1. AlSbO3 in P21/c: hybrid DFT (HSE06) magnetic moment 0.0 μ_B/atom
2. TiVGeC in P-3m1: DFT (r2SCAN) magnetic moment 0.0 μ_B/atom